Crystal, Symmetry, System, Theory, Remark, ΔE_sub [eV]
monoclinic Ag5IrCa6, No. 12, "palladium-for-silver substitution (next to 8 Ca), 1 of 15 replaced", HSE06 hybrid DFT, -, -1.01
tetragonal In3S4, No. 141, "bismuth-for-indium substitution (4-fold site), 1 of 12 replaced", DFT (PBEsol), -, 0.86
In3Al5PAs7, Cm, "Si substituting for Al (site 2 of 5), 1 in 15", r2SCAN meta-GGA, doubtful, 2.15
CuAu-type IrNb, -, "bismuth-for-niobium substitution, 1 of 16 replaced", r²SCAN-L, doubtful: it includes the strain energy of another functional's geometry, 2.18